Computed values

Formula; Space group; Case; Theory; Remark; Result; expt.
D022 InPd3; -; mercury atom occupying an indium lattice site (HgIn), sublattice concentration 1/8; HSE06; -; density of states within about 0.4 eV of the Fermi energy 0.303 states/eV per atom; -
Hf2TiS2Se4; P3m1; neutral S-on-Se antisite (site 1 of 4), 36-atom cell; r2SCAN+D3(BJ); -; "mean radial shift ⟨Δr⟩ of the defect's first neighbours (negative if inward) -0.041 Å; largest host-atom relaxation distance 0.042 Å"; -
tetragonal Zn4MoTi5; P4/mmm, #123; neutral vacancy on the titanium sublattice (VTi) (site 3 of 3), cell size N_atoms = 40; PBEsol; -; density of states within about 0.4 eV of the Fermi energy 0.898 states/eV per atom; -
Cd2OTe; I-42d; -; TM; doubtful: it includes the strain energy of another functional's geometry; ΔH_f -0.63 eV/atom; -
orthorhombic Ga3FeMg2; Cmcm, #63; (110) face, 9.0 Å thick film; optPBE-vdW; -; "density of states within about 0.2 eV of the Fermi energy 0.465 states/eV per atom; DOS spin polarization near E_F -22.45 %; largest on-site spin moment 1.968 μ_B"; -
rhombohedral Cu3Ag5; R3m, #160; -; PBEsol; -; average volume per atom 14.8 Å³/atom; -
wurtzstannite CZGeS; -; -; r2SCAN+D3(BJ); -; "computed largest gap near E_F 0.903 eV; computed E_gap (HOMO-LUMO) 0.903 eV"; band gap 2.1 eV (orthorhombic)
HfTi7N4; Imm2; (010) surface, 6.9 Å film; r2SCAN+SOC; -; electron work function 3.59 eV; -
tetragonal Ag2Pd9Mo; P4/mmm, #123; neutral oxygen in an interstitial position (O_{i}), cell size N_atoms = 24; PBEsol+DMFT; -; "maximum dynamically screened moment of a d shell in the paramagnetic state 0.418 μ_B; largest equal-time local magnetic moment of any d shell 1.893 μ_B"; -
rhombohedral ZnCaSbH; R3m, #160; tin atom occupying an antimony lattice site (SnSb), sublattice concentration 1/8; r2SCAN; -; "a-axis length 4.307 Å; c lattice constant 15.90 Å; avg. dopant–NN distance (3 neighbors) 2.657 Å; change in average atomic volume -0.206 %"; -
tetragonal NbZr2HfN4; P4/mmm, #123; (110) face, 6.7 Å thick film; HSE06; -; density of states within about 0.2 eV of the Fermi energy 0.289 states/eV per atom; -
orthorhombic VNbTa2O10; Amm2, #38; neutral vacancy on the oxygen sublattice (v_{O}) (site 2 of 6), 28-atom supercell, elemental reference states; PBEsol; -; formation energy E_f 4.45 eV; -
orthorhombic Ag3PSe4; Pmn21, #31; nickel atom occupying a phosphorus lattice site (NiP), sublattice concentration 1/4; r2SCAN+rVV10; -; substitution energy 1.13 eV; -
Mg2NiAg; P4/mmm; (110) surface, 10.8 Å film; r2SCAN; -; "mean NN distance 2.639 Å; z_max − z_min of the slab's atomic positions 8.891 Å; minimum interatomic distance 2.467 Å"; -
rhombohedral Al4CoRhRu2; R-3m, #166; -; r2SCAN+rVV10; -; density of states within about 0.4 eV of the Fermi energy 0.409 states/eV per atom; -
monoclinic elemental silicon (Si); P21/m, #11; (010) face, H-terminated 7.7 Å slab; HSE06; -; "slab thickness between the outermost non-H nuclei 5.889 Å; shortest distance between non-H atoms 2.298 Å"; -
triclinic InLa4Cl5; P-1, #2; selenium atom occupying a chlorine lattice site (SeCl) (site 2 of 3), sublattice concentration 1/20; r2SCAN; -; "a-axis length 4.162 Å; lattice constant b 8.942 Å; c lattice constant 9.497 Å; avg. dopant–NN distance (4 neighbors) 3.005 Å; change in average atomic volume 1.755 %"; -
monoclinic Mo2SeTe3; P2/m, #10; atomically thin sheet, N = 4 layers; rVV10; -; cleaving energy 0.48 J/m2; -
MgHgZn2Te4; I-4; -; r2SCAN; -; "hole effective mass m_h* harmonically averaged over directions 0.234 mₑ; Hill shear modulus 18.40 GPa; Hill-averaged Young's modulus 48.42 GPa; c11 59.96 GPa; c12 36.44 GPa; c13 36.03 GPa"; -
tetragonal Cr3Mo4; I4/mmm, #139; iron atom occupying a chromium lattice site (FeCr) (8-fold site), sublattice concentration 1/15; r2SCAN; -; "a-axis length 3.033 Å; c lattice constant 21.18 Å; avg. dopant–NN distance (8 neighbors) 2.624 Å; change in average atomic volume 0.090 %"; -
orthorhombic TiZrN; Pmn21, #31; (100) face, 6.3 Å thick film; PBEsol; -; density of states within about 0.2 eV of the Fermi energy 1.032 states/eV per atom; -
tetradymite-type Bi2Te2Se; -; antimony atom occupying a bismuth lattice site (SbBi), sublattice concentration 1/14; MACE-MPA-0+D3(BJ) (machine-learned potential); -; substitution energy 0.32 eV; -
triclinic Sb2SSeTe; P1, #1; neutral vacancy on the tellurium sublattice (VTe) (site 1 of 3), 30-atom supercell, elemental reference states; MACE-MPA-0+D3(BJ) (machine-learned potential); -; formation energy E_f 1.04 eV; -
orthorhombic TiTe5; Cmcm, #63; atomically thin sheet, N = 2 layers; MGGAC; -; density of states within about 0.2 eV of the Fermi energy 0.154 states/eV per atom; -